First-principles data

compound	symmetry	theory	result
monoclinic BaUO2(PO4)F	No. 14	r2SCAN	electron DOS mass mde 43 m₀; electron effective density of states (Nc) at room temperature 7.1e+21 per cm³; energy offset of the second conduction band from the first 0.00 eV; mh* 8.3 m₀; hole density-of-states effective mass 10 m₀; VB effective density of states at room temperature 8.3e+20 per cm³
orthorhombic KNa3Br4	No. 65	r2SCAN+rVV10	electron DOS mass mde 0.35 m₀; electron effective density of states (Nc) at room temperature 5.1e+18 per cm³; energy offset of the second conduction band from the first 1.78 eV; mh* 2.9 m₀; hole density-of-states effective mass 4.7 m₀; VB effective density of states at room temperature 2.6e+20 per cm³
monoclinic Rb3DyHo2S6	No. 12	r2SCAN+rVV10	electron DOS mass mde 1.3 m₀; electron effective density of states (Nc) at room temperature 3.8e+19 per cm³; energy offset of the second conduction band from the first 0.51 eV; mh* 0.90 m₀; hole density-of-states effective mass 1.7 m₀; VB effective density of states at room temperature 5.8e+19 per cm³
triclinic C10H28Co2N2O18	No. 2	r2SCAN+U+rVV10	electron DOS mass mde 22 m₀; electron effective density of states (Nc) at room temperature 2.6e+21 per cm³; energy of the next same-spin conduction band above the lowest conduction band 0.26 eV; hole density-of-states effective mass 24 m₀; VB effective density of states at room temperature 2.9e+21 per cm³; separation of the two highest valence bands in the VBM spin channel 0.09 eV
Na2CeSc2Se6	C2/m	r2SCAN+rVV10	electron DOS mass mde 35 m₀; electron effective density of states (Nc) at room temperature 5.3e+21 per cm³; energy offset of the second conduction band from the first 0.15 eV; mh* 1.1 m₀; hole density-of-states effective mass 2.0 m₀; VB effective density of states at room temperature 7.3e+19 per cm³
rhombohedral RbAc2US6	No. 146	r2SCAN+rVV10	electron DOS mass mde 8.3 m₀; electron effective density of states (Nc) at room temperature 6e+20 per cm³; energy of the next same-spin conduction band above the lowest conduction band 0.01 eV; separation between Ec↑ and Ec↓ 0.48 eV; hole density-of-states effective mass 24 m₀; VB effective density of states at room temperature 3e+21 per cm³
orthorhombic RbK2LiPb4	No. 63	r2SCAN	electron DOS mass mde 0.48 m₀; electron effective density of states (Nc) at room temperature 8.2e+18 per cm³; energy offset of the second conduction band from the first 0.05 eV; mh* 0.19 m₀; hole density-of-states effective mass 0.89 m₀; VB effective density of states at room temperature 2.1e+19 per cm³
monoclinic Yb2SiS4	No. 11	r2SCAN	electron DOS mass mde 0.51 m₀; electron effective density of states (Nc) at room temperature 9.1e+18 per cm³; energy offset of the second conduction band from the first 0.51 eV; hole density-of-states effective mass 43 m₀; VB effective density of states at room temperature 7e+21 per cm³; valence-band separation Ev1 − Ev2 0.00 eV